A Cl atom (bonded to Al, and to Si of the surface) of intact adsorbed AlMe2Cl on dried non-crystalline SiO<sub>2</sub> with strained, surface-exposed Si and free OH at an areal density of 1.4 nm⁻² (surface concentration Γ = 0.69 nm⁻²) was studied in HSE06 ΔSCF on r2SCAN+rVV10 geometries (remark: not checked against measurements; one small patch, and a learned potential made the glass; the surface is metastable, as it has a lower form; at best metastable, as a reacted form is lower), where its core-level Cl 2p3/2 binding-energy shift (relative to Cl bonded to Al in gaseous AlMe2Cl) equals 1.13 eV.
Within r2SCAN+rVV10 on r2SCAN geometries, Zn_i in amorphous LaAlO<sub>3</sub> (average of the lowest-energy sites of the cells) (remark: not checked against measurements; a learned potential made the glass) is found to have a transition level ε(+2/0) measured from the VBM of 2.94 eV.
Within r2SCAN+rVV10, ZnEt2 adsorbed on bare Al(111) (coverage 0.91 per nm², intact) (remark: at best metastable, as a reacted form is lower in r2SCAN+rVV10) is found to have an energy cost of deforming the surface to its adsorbed geometry of 0.01 eV, an energy cost of distorting the adsorbate from its free geometry to its adsorbed geometry of 0.81 eV, a ΔE<sub>int</sub> of the deformed adsorbate and slab of -1.58 eV and a nonlocal dispersion contribution to the adsorption energy of -0.38 eV.
Within scalar-relativistic r2SCAN, the K + Sr system (two neutral atoms in free space) (lowest-energy electronic solution found, vs. two non-interacting atoms) (remark: not checked against measurements) is found to have a two-body interaction energy at 0.6 Å separation of 769.0 eV, a two-body interaction energy at 0.7 Å separation of 485.7 eV, a two-body interaction energy at 0.8 Å separation of 319.3 eV, a two-body interaction energy at 0.9 Å separation of 212.5 eV, a two-body interaction energy at 1 Å separation of 142.4 eV and a two-body interaction energy at 1.1 Å separation of 98.97 eV.
Sb<sub>Co</sub> in cubic cobalt monosilicide [P2<sub>1</sub>3] was studied in PBEsol + defect scattering theory (remark: not checked against measurements; only the initial slope, as a whole at.% may add far less; may not be converged with the cell's size), where its residual resistivity per atomic percent in the dilute limit equals 3280 μΩ cm per at.%.
An O atom (bonded to 1 In, 2 Ga and 1 Zn; 3.79 Å from the defect) at interstitial H (charge -1; as H on metal; nearest metals Zn at 1.7 Å, Ga at 1.7 Å, Zn at 2.7 Å, Ga at 3.2 Å and Ga at 3.2 Å) in amorphous InGaZnO4 was studied in HSE06 on r2SCAN geometries (remark: such values missed their lab check; a learned potential made the glass; usually not the lowest form at this charge), where its NQCC C_Q for ¹⁷O equals 2.95 MHz.
a short-circuited TaN(111)/Al<sub>0.67</sub>Sc<sub>0.33</sub>N(0001)/TaN(111) capacitor with a wurtzite film and Ta-terminated electrodes (8-cation-layer film, minority cations ordered in zigzag chains, NaCl-type TaN electrodes strained to the film's lattice, monodomain, sharp interfaces) was studied in LDA on r2SCAN+rVV10 geometries (remark: the same calculation in HSE06 missed its lab check; the electrode is strained by up to 5.4%; a band edge is near the Fermi level in r2SCAN+rVV10, so carriers may spill into the film), where its Φ<sub>n</sub> (P pointing away from the interface) equals 0.59 eV, its electron SBH at the interface on the head side of the polarization vector equals -0.07 eV, its hole injection barrier at the electrode from which the polarization points away equals 1.96 eV and its hole Schottky barrier height with polarization pointing toward the interface equals 2.61 eV.
Within PBEsol on r2SCAN geometries, a recoiling Si atom in cubic silicon [Fd-3m] (primary knock-on atom with 4 bonds to Si, given 17.2 eV of kinetic energy along [1 -0.62 0.12], 43° from head-on with a bonded neighbor, aimed 1.0 Å wide of the Si atom 3.7 Å ahead, one 144-atom simulation at 0 K) (remark: not checked against measurements) is found to have a trajectory maximum of E<sub>pot</sub> − E<sub>pot</sub>(perfect crystal) of 12.59 eV.
the intralayer W interstitial in freestanding monolayer 2H-WSe<sub>2</sub> under 4% biaxial tensile strain was studied in r2SCAN+rVV10 (remark: such values missed their lab check), where its transition level ε(+1/0) measured from the VBM equals 0.26 eV, its transition level ε(+1/0) measured down from the CBM equals 0.86 eV and its CTL (+1/0) w.r.t. vacuum equals -5.15 eV.
The etch step (*N)2(*NH)Si(OH) + HCOOH(g) → (*N)(*NH)Si(OCHO)(OH) + *NH (HCOOH breaking the Si-N back bond (to *N)) on β-Si<sub>3</sub>N<sub>4</sub>(0001) surface with 6.0 NH<sub>2</sub> groups and 6.0 NH groups per nm² (computational cell spanning 1.50 nm² in the surface plane) was studied in HSE06-D3(BJ)//r2SCAN+rVV10 (remark: r2SCAN+rVV10 missed its lab check on barriers; a higher saddle may lie on the way), where its E<sub>a</sub> (from the adsorbed state) equals 1.92 eV, its energy of the transition state with respect to the infinitely separated reactants equals 1.24 eV, its E<sub>a</sub>,rev (from an intermediate) equals 0.18 eV and its ΔE‡_overall (maximum of E<sub>j</sub> − E<sub>i</sub> with state j after state i) equals 1.92 eV.
Within a collision-limit estimate on r2SCAN-D4//PBE0-D3(BJ), the gas-phase reaction Sb(iBu)3 → Sb(iBu)2 + iBu (remark: not checked against measurements) is found to have a common logarithm of an upper bound on the high-pressure-limit rate constant in s⁻¹ at 200 °C of -2.8, a common logarithm of an upper bound on the high-pressure-limit rate constant in s⁻¹ at 300 °C of 1.3 and a common logarithm of an upper bound on the high-pressure-limit rate constant in s⁻¹ at 400 °C of 4.3.
SiI<sub>3</sub>OCH(CH<sub>3</sub>)<sub>2</sub> adsorbed on the TiSi<sub>2</sub> (131) facet terminated by silicon and titanium (C54 structure, a axis shortest, c axis longest) was studied in RPBE//rev-vdW-DF2 (remark: the same calculation in rev-vdW-DF2 missed its lab check; an adsorbate has partly split; some starts fell apart, so it may be short-lived), where its ΔE<sub>ads</sub> (negative for stable adsorption) equals -0.89 eV and its formation energy relative to CH<sub>4</sub>(g), H<sub>2</sub>O(g), SiH<sub>4</sub>(g), HI(g) and H<sub>2</sub>(g) equals -0.72 eV.